Simulation summary

DFT-HSE06 predicts that neodymium aluminate (NdAlO3) (Imma) (remark: 4f levels left out) has a computed smallest direct band-gap energy E_g,dir of 5.27 eV.

DFT-r2SCAN predicts that BaSiN2 (R3) has a shear elastic modulus of 54 GPa and an elastic modulus of 139 GPa.

DFT-r2SCAN predicts that RuPd (R-3m) has a cell volume per atom of 14.2 Å3/atom.

derived from HSE06, and from the study of doping limits (r2SCAN+rVV10, against HSE06's band edges) predicts that Mg4AlSbTe4 (I-4) has an energy span from the hole-doping limit to the electron-doping limit of 0.23 eV.

DFT-r2SCAN gives NiIr2Ge6 (P4/mbm) a ΔH_f of -0.18 eV atom⁻¹.

DFT-r2SCAN predicts that AgScSCl2 (P21/m) has a net magnetic moment μ of 0.00 μB per atom.

r2SCAN+rVV10 gives the neutral cadmium vacancy in Cd2Sb2AsI (C2/c) a change in net magnetic moment per vacancy of 0.58 μ_B.

DFT-r2SCAN gives pyrochlore lutetium titanate (Fd-3m) a self-trapping energy E_ST for electrons of 0.49 eV and a self-trapped electron level depth of 1.33 eV.

r2SCAN+rVV10 predicts that a (102)-oriented HgBeTe2 surface (I-42d) has an ionization potential of 5.36 eV.

DFT-r2SCAN predicts that a neutral Al vacancy in CaAl4O7 (C2/c) has a change in net magnetic moment per vacancy of 1 μ_B.

r2SCAN+rVV10 predicts that Zn2InSbN4 (Pmn21) has a cell volume per atom of 13.4 Å3/atom.

DFT-r2SCAN predicts that the (001) surface of SrPtSi4O10 (P4/ncc) (remark: may be polar) has a γ_surf of 1.53 J/m^2.